Formula & Case & Functional & Remark & Shift of the onset of the O K-edge absorption (relative to the same atom without the defect, mean over 16 sites) [eV] & Shift of the onset of the O K-edge absorption (relative to the same atom without the defect, lowest of 16 sites) [eV] & Shift of the onset of the O K-edge absorption (relative to the same atom without the defect, highest of 16 sites) [eV] & Scatter (1σ) of the shift of the onset of the O K-edge absorption (over 16 sites) [eV] & Shift of the onset of the O K-edge absorption (relative to the same atom without the defect, mean over the 4 sites where it's bonded to 1 In, 1 Ga and 1 Zn) [eV] & Shift of the onset of the O K-edge absorption (relative to the same atom without the defect, mean over the 3 sites where it's bonded to 4 Zn) [eV] \\
\hline
a-InGaZnO (In:Ga:Zn = 1:1:4) & O atom (of those within 4 Å) whose 1s level changes most at an O vacancy (charge +2) & r2SCAN with half a core hole & such values missed their lab check; a learned potential made the glass; some sites include a lasting rearrangement of the glass & -0.24 & -1.13 & 0.51 & 0.47 & -0.42 & -0.11 \\